First-principles data

[r2SCAN] double perovskite Ba₂ScNbO₆ in Fm3̄m: cell volume per atom = 14.0 Å³/atom